Computed values

r²SCAN run on La5Ti2O12 [C2/m] finished: modulus of rigidity (G) = 51 GPa, modulus of elasticity = 136 GPa
r2SCAN+rVV10 run on HgCdZn2Te4 [I-4, No. 82] finished: modulus of rigidity (G) = 19 GPa, modulus of elasticity = 49 GPa
r²SCAN run on Ba9PbBi16O34 [P1, No. 1] finished: modulus of rigidity (G) = 18 GPa, modulus of elasticity = 46 GPa
r2SCAN+rVV10 run on SrSnGe [Pnma, No. 62] finished: modulus of rigidity (G) = 17 GPa, modulus of elasticity = 43 GPa
r2SCAN+rVV10 run on SeO3 [R-3, No. 148] finished: modulus of rigidity (G) = 33 GPa, modulus of elasticity = 84 GPa
r²SCAN run on Ba3In2N4 [C2/c, No. 15] finished: modulus of rigidity (G) = 32 GPa, modulus of elasticity = 84 GPa
r²SCAN run on Sn3Ta7O20 [C2/c, No. 15] finished: modulus of rigidity (G) = 72 GPa, modulus of elasticity = 182 GPa
r²SCAN run on ScRh6SiAs3 [P-6m2] finished: modulus of rigidity (G) = 69 GPa, modulus of elasticity = 187 GPa
r2SCAN+U+rVV10 run on Ca4Ni3O8(O2)2 [P-1, No. 2] finished: modulus of rigidity (G) = 46 GPa, modulus of elasticity = 121 GPa
r²SCAN run on Y16CdSi11 [P-4, No. 81] finished: modulus of rigidity (G) = 42 GPa, modulus of elasticity = 105 GPa
r²SCAN run on Y2Ru2Sn [Immm, No. 71] finished: modulus of rigidity (G) = 41 GPa, modulus of elasticity = 109 GPa
r2SCAN+rVV10 run on YTiSb [P4/nmm, No. 129] finished: modulus of rigidity (G) = 52 GPa, modulus of elasticity = 131 GPa